Within r2SCAN, monoclinic RbCoScS3 [P2_1/m] is found to have a rubidium 4p occupation number per atom of 6.0, a DOS-weighted average of E − E_VBM over occupied Rb 4p states of -10.94 eV, a cobalt 3d occupation number per atom of 7.5, a DOS-weighted average of E − E_VBM over occupied Co 3d states of -2.57 eV, a scandium 3d occupation number per atom of 1.6 and a sulfur 3p occupation number per atom of 4.9.